r2SCAN+U+rVV10 predicts that Tl2FeSnCl6 in P-1 has a me* of 1.90 m₀.